Simulation summary

scandium trialuminide (space group Pm-3m, no. 221), silicon atoms randomly occupying aluminum lattice sites, 8% of Al sites, equivalent to 5.8 per 100 total lattice sites / PBEsol / density of states at the Fermi level: 0.36 states/(eV atom)
TiSi2 (space group Fddd), randomly placed Zn atoms on Si sites, 6.2 per 100 lattice sites, or 9% of the Si sites / LDA on PBEsol geometries / density of states at the Fermi level: 0.50 states/(eV atom)
osmium monosilicide (space group Pm-3m, no. 221), freestanding 1.46-nm-thick (110)-oriented thin film, 7-atomic-layer-thick film / r2SCAN / density of states at the Fermi level: 0.341 states/(eV atom)
nickel monoaluminide (space group Pm-3m, no. 221), tungsten atoms randomly occupying aluminum lattice sites, 24% of Al sites, equivalent to 11.8 per 100 total lattice sites / PBEsol / density of states at the Fermi level: 0.58 states/(eV atom)
tantalum carbide (space group Fm-3m, no. 225), freestanding 1.34-nm-thick (100)-oriented thin film, 6-atomic-layer-thick film / r2SCAN / density of states at the Fermi level: 0.252 states/(eV atom)
cobalt (space group P63/mmc, no. 194), freestanding 0.79-nm-thick (0001)-oriented thin film, slab of 4 atomic layers, ordered H adlayer (9.6 atoms/nm²) on the top surface / PBEsol / density of states at the Fermi level (per atom of the conductor): 1.17 states/(eV atom)
trimolybdenum silicide (space group Pm-3n, no. 223), isolated [100] wire in vacuum, 0.96 nm in diameter,, modeled as a periodic Mo18Si6 cell of 24 atoms / RPBE on rescaled r2SCAN geometries / density of states at the Fermi level: 0.788 states/(eV atom)
Re (space group P63/mmc), free-standing 4.02 nm thick (0001) film, 18 atomic layers / r2SCAN (remark: a lower magnetic state may have been missed) / density of states at the Fermi level: 0.642 states/(eV atom)